First-principles data

Crystal & Symmetry & System & Method & Remark & Result \\
\hline
AlCu₆Y₂ & P3̄m1, No. 164 & - & PET-OMat-S (machine-learned potential) & - & bulk modulus 95 GPa \\
SnGe₃S₂Se₂ & R3m, No. 160 & - & PBEsol & - & lowest optical phonon at the zone centre (negative if imaginary) 49.71 cm⁻¹ \\
AlZrHf₂N & Cmc2₁, No. 36 & - & PBEsol & - & volume 16.6 Å³/atom \\
AlPdZr₂ & P4/mmm, No. 123 & - & MACE-MPA-0 (machine-learned potential) & - & elastic constant C44 58.08 GPa; Poisson's ratio (Hill average) 0.362; longitudinal speed of sound in a polycrystal 4.832 km/s; transverse speed of sound in a polycrystal 2.246 km/s; elastic Debye temperature 282.4 K \\
(100)-oriented GaZn₂CaSi surface & I4̄m2, No. 119 & 6.0 Å thin film & r2SCAN+SOC & - & surface energy 0.94 J/m2 \\
Zn₂AgPt₂ & P4/mbm, No. 127 & - & PET-OMat-S (machine-learned potential) & - & volume 16.0 Å³/atom \\
(001)-oriented Co₂Cr surface & Cmcm, No. 63 & 3.9 Å thin film & r2SCAN & doubtful & work function 4.73 eV \\
In₈IrO₈ & I4/mmm, No. 139 & - & r2SCAN & - & lattice constant a 7.258 Å; lattice constant c 10.26 Å \\
Zn₂PdAgTi₈ & I4/mmm, No. 139 & - & PET-OMat-S (machine-learned potential) & - & formation energy -0.21 eV/atom \\
Lu₂GaInO₆ & C2/m, No. 12 & - & TM & doubtful & hole mass (harmonic mean over directions) 2.746 m_e \\
palmierite-type Ba3Nb2O8 & R-3m & Sc substituting for Nb, 1 in 4 & PBEsol & - & net spin moment of the cell 2 μB; largest spin moment on one atom 0.467 μB \\
(112̄0)-oriented Ga₃In₂AsSb₄ surface & R3m, No. 160 & 8.8 Å thin film & r2SCAN & - & electron affinity 3.87 eV \\
(010)-oriented Ba₂Si surface & Pnma, No. 62 & 13.2 Å thin film & r2SCAN & - & electron affinity 1.98 eV \\
Mn₅O₈ & R3̄m, No. 166 & neutral V_Mn center (site 1 of 3), calculated in a cell of 26 atoms & r2SCAN & - & mean outward shift of the defect site's first shell of neighbours 0.168 Å; largest shift of a host atom 0.180 Å \\
GaCr₃V₄ & P4/mmm, No. 123 & neutral Cr_Ga center, 32-atom simulation cell, with respect to the elemental phases & r2SCAN & - & formation energy 0.76 eV \\
(001)-oriented W₆V₅Ta surface & Immm, No. 71 & 19.6 Å thin film & r2SCAN & - & work function 4.86 eV \\
NiIr₄ & I4/m, No. 87 & - & TM & - & density of states within about 0.4 eV of the Fermi level 1.191 states/eV per atom \\
(101̄0)-oriented Na₂KCsTe₂ surface & P3̄m1, No. 164 & 4.6 Å thin film & mBEEF & doubtful: it includes the strain energy of another functional's geometry & surface energy 0.46 J/m2 \\
Ti₂Mg₄SiGeN₈ & Pm, No. 6 & - & HSE06 & - & electron effective mass 1.09 m_e \\
Bi₂Cs₂O₅ & P1, No. 1 & N_O center (site 5 of 5), 20% N doping & DD-r2SCANH & doubtful: the moment doesn't fit the electron count, so bands are partly filled on this k-mesh & theoretical widest gap near the Fermi level 1.156 eV; theoretical gap between filled and empty levels 0.000 eV; net spin moment of the cell 0.556 μB; largest spin moment on one atom 0.318 μB \\
TmBi2O4Cl & P4/mmm & - & BEEF-vdW & - & density of states within about 0.4 eV of the Fermi level 0.473 states/eV per atom; spin polarisation near the Fermi level -98.14 %; largest spin moment on one atom 1.809 μB \\
(100)-oriented Nb₂ZrHfSi₂ surface & I4mm, No. 107 & 3.8 Å thin film & r2SCAN+SOC & - & work function 3.79 eV \\
Mo₅Ta₂ & R3̄m, No. 166 & - & EAM (force field) & without LO-TO splitting & highest zone-center phonon 242 cm-1 \\
(001)-oriented antiferroelectric NaCN surface & - & 19.4 Å thin film & HISS & - & electron affinity 1.86 eV \\